Computed values

Q: What does r2SCAN+rVV10 give for Ba<sub>2</sub>AlTiTe<sub>5</sub> in Cmc2<sub>1</sub>?
A: The Al–Te nearest-neighbor distance is 2.56 angstrom, the Ti–Te nearest-neighbor distance is 2.73 angstrom and the Ba–Te nearest-neighbor distance is 3.44 angstrom.

Q: What does r2SCAN give for Mg4Ag2Al in R-3m?
A: The Mg–Ag nearest-neighbor distance is 2.74 angstrom and the Mg–Al nearest-neighbor distance is 2.91 angstrom.

Task: estimate the r2SCAN result for HfRhAu in I4mm.
Answer: Hf–Rh nearest-neighbor distance 2.73 angstrom and Rh–Au nearest-neighbor distance 2.85 angstrom

Task: estimate the r2SCAN result for La<sub>2</sub>Cu<sub>4</sub>Sn<sub>3</sub>Ge in P-4m2.
Answer: Cu–Ge nearest-neighbor distance 2.57 angstrom, Cu–Sn nearest-neighbor distance 2.57 angstrom and La–Sn nearest-neighbor distance 3.39 angstrom

Q: What does r2SCAN give for Ti<sub>5</sub>NbIr<sub>6</sub> in Immm?
A: The Ti–Ir nearest-neighbor distance is 2.58 angstrom and the Ti–Nb nearest-neighbor distance is 2.74 angstrom.

Q: What does r2SCAN give for BaYB<sub>12</sub> in P4/mmm?
A: The d<sub>NN</sub>(B–B) is 1.63 angstrom, the Y–B nearest-neighbor distance is 3.03 angstrom and the Ba–B nearest-neighbor distance is 3.08 angstrom.

Q: What does r2SCAN give for Y2Pd2Cu3 in C2/m?
A: The d<sub>NN</sub>(Cu–Cu) is 2.51 angstrom, the Pd–Cu nearest-neighbor distance is 2.62 angstrom and the Y–Pd nearest-neighbor distance is 2.85 angstrom.

Q: What does r2SCAN give for Ba<sub>5</sub>Ga<sub>2</sub> in Ibam?
A: The Ba–Ga nearest-neighbor distance is 3.34 angstrom.

Q: What does r2SCAN give for CsKNpO4 in I4mm?
A: The Np–O nearest-neighbor distance is 1.90 angstrom, the K–O nearest-neighbor distance is 2.87 angstrom and the Cs–O nearest-neighbor distance is 2.99 angstrom.

Task: estimate the r2SCAN+rVV10 result for Na3Pb2NpSe6 in C2/m.
Answer: Np–Se nearest-neighbor distance 2.82 angstrom, Na–Se nearest-neighbor distance 2.97 angstrom and Pb–Se nearest-neighbor distance 2.99 angstrom

Q: What does r2SCAN give for α-Zr<sub>5</sub>Si<sub>4</sub>?
A: The d<sub>NN</sub>(Si–Si) is 2.49 angstrom and the Zr–Si nearest-neighbor distance is 2.64 angstrom.

Task: estimate the r2SCAN+rVV10 result for Mg(O2)F2 in C2/m.
Answer: d<sub>NN</sub>(O–O) 1.20 angstrom and Mg–F nearest-neighbor distance 1.99 angstrom

Task: estimate the r2SCAN result for AgCu<sub>5</sub>S<sub>4</sub> in Pmmn.
Answer: Cu–S nearest-neighbor distance 2.17 angstrom and Ag–S nearest-neighbor distance 2.54 angstrom

Q: What does r2SCAN+U give for Li<sub>3</sub>MnTeO<sub>6</sub> in C2?
A: The Te–O nearest-neighbor distance is 1.89 angstrom, the Mn–O nearest-neighbor distance is 1.92 angstrom and the Li–O nearest-neighbor distance is 2.03 angstrom.

Task: estimate the r2SCAN+rVV10 result for C<sub>10</sub>H<sub>22</sub>Cl<sub>4</sub>N<sub>2</sub>Pd in P2<sub>1</sub>/c.
Answer: N–H nearest-neighbor distance 1.03 angstrom, H–C nearest-neighbor distance 1.09 angstrom, H–Cl nearest-neighbor distance 2.21 angstrom and Pd–Cl nearest-neighbor distance 2.31 angstrom

Task: estimate the r2SCAN result for MgZrRuRh in P4mm.
Answer: Zr–Ru nearest-neighbor distance 2.73 angstrom and Mg–Rh nearest-neighbor distance 2.75 angstrom

Task: estimate the r2SCAN result for Ba8Sn2P in C2/m.
Answer: Ba–P nearest-neighbor distance 3.32 angstrom and Ba–Sn nearest-neighbor distance 3.56 angstrom

Q: What does r2SCAN give for Ni<sub>2</sub>MnGe in P4/mmm?
A: The Ni–Ge nearest-neighbor distance is 2.54 angstrom and the Ni–Mn nearest-neighbor distance is 2.54 angstrom.

Q: What does r2SCAN give for TlIn<sub>2</sub>AlF<sub>6</sub> in P-1?
A: The Al–F nearest-neighbor distance is 1.79 angstrom, the In–F nearest-neighbor distance is 2.49 angstrom and the Tl–F nearest-neighbor distance is 2.84 angstrom.

Task: estimate the r2SCAN+rVV10 result for C<sub>6</sub>H<sub>11</sub>N<sub>15</sub>O<sub>6</sub> in P-1.
Answer: H–N nearest-neighbor distance 1.01 angstrom, O–N nearest-neighbor distance 1.23 angstrom, C–N nearest-neighbor distance 1.31 angstrom, d<sub>NN</sub>(N–N) 1.33 angstrom and d<sub>NN</sub>(C–C) 1.39 angstrom

Task: estimate the r2SCAN result for La<sub>2</sub>Pt<sub>4</sub>CuP<sub>3</sub> in P-4m2.
Answer: Pt–P nearest-neighbor distance 2.37 angstrom, Pt–Cu nearest-neighbor distance 2.46 angstrom and La–Cu nearest-neighbor distance 3.22 angstrom

Q: What does r2SCAN give for ScPd<sub>7</sub>As<sub>2</sub> in I4/mmm?
A: The Pd–As nearest-neighbor distance is 2.49 angstrom, the d<sub>NN</sub>(Pd–Pd) is 2.83 angstrom and the Sc–Pd nearest-neighbor distance is 2.83 angstrom.

Q: What does r2SCAN give for BaMg<sub>11</sub>Zn in C2/m?
A: The Mg–Zn nearest-neighbor distance is 2.88 angstrom, the d<sub>NN</sub>(Mg–Mg) is 2.89 angstrom and the Ba–Mg nearest-neighbor distance is 3.71 angstrom.

Q: What does r2SCAN+rVV10 give for Tl<sub>2</sub>TeI<sub>6</sub> in P2<sub>1</sub>/c?
A: The Te–I nearest-neighbor distance is 2.95 angstrom and the Tl–I nearest-neighbor distance is 3.47 angstrom.

Task: estimate the r2SCAN result for Na<sub>3</sub>LiPa<sub>2</sub>S<sub>6</sub> in C2/m.
Answer: Pa–S nearest-neighbor distance 2.74 angstrom, Li–S nearest-neighbor distance 2.83 angstrom and Na–S nearest-neighbor distance 2.87 angstrom

Task: estimate the r2SCAN result for Mg<sub>2</sub>Zn<sub>11</sub> in Pm-3.
Answer: d<sub>NN</sub>(Zn–Zn) 2.50 angstrom and Mg–Zn nearest-neighbor distance 2.87 angstrom

Task: estimate the r2SCAN+rVV10 result for ZrTeSe in P6<sub>3</sub>mc.
Answer: Zr–Se nearest-neighbor distance 2.69 angstrom and Zr–Te nearest-neighbor distance 2.91 angstrom

Task: estimate the r2SCAN result for SrAg<sub>2</sub>Sn<sub>2</sub> in I4/mmm.
Answer: d<sub>NN</sub>(Ag–Ag) 2.70 angstrom, Ag–Sn nearest-neighbor distance 2.85 angstrom and Sr–Ag nearest-neighbor distance 3.54 angstrom

Task: estimate the r2SCAN+U result for SrDy<sub>2</sub>CuO<sub>5</sub> in Pnma.
Answer: Cu–O nearest-neighbor distance 1.96 angstrom, Dy–O nearest-neighbor distance 2.26 angstrom and Sr–O nearest-neighbor distance 2.45 angstrom

Task: estimate the r2SCAN result for AgBi<sub>2</sub>InS<sub>5</sub> in Cmc2<sub>1</sub>.
Answer: Ag–S nearest-neighbor distance 2.52 angstrom, Bi–S nearest-neighbor distance 2.57 angstrom and In–S nearest-neighbor distance 2.57 angstrom

Task: estimate the r2SCAN+rVV10 result for C19H17ClO2 in P-1.
Answer: C–H nearest-neighbor distance 1.08 angstrom, C–O nearest-neighbor distance 1.21 angstrom, d<sub>NN</sub>(C–C) 1.39 angstrom and C–Cl nearest-neighbor distance 1.79 angstrom

Task: estimate the r2SCAN result for Ni<sub>6</sub>Pd<sub>5</sub>Pt in Immm.
Answer: Ni–Pt nearest-neighbor distance 2.60 angstrom and Ni–Pd nearest-neighbor distance 2.61 angstrom